Computed values

Calculations on Rh$_3$TiTe$_6$ (space group C2/m) with r2SCAN+rVV10 (remark: the magnetic order is undecided) yield a highest magnetic moment on any atom of 0.88 μ_B, a magnetic polarization J of 0.07 T, a modulus of the electron spin polarization P(E$_F$) of 53 % and an energy by which FM order is favored over the best competing order of 1 meV per magnetic atom.

Calculations on LiH (space group Fm-3m) (start: r²SCAN) with GW (G0W0 from r2SCAN) yield a theoretical energy band gap of 5.46 eV.